DFT results

1. La2MgRuO6 (R-3), interstitial Al: r²SCAN insertion voltage for a single Al atom -0.22 V, effective volume of one added aluminum atom 25.5 Å^3, change in total magnetic moment of the cell on adding one Al atom -1 Bohr magnetons